{"formula": "AgAuIn₂Te₄", "sg": "P-42m, no. 111", "xc": "r²SCAN+rVV10", "formation energy [eV/atom]": -0.29}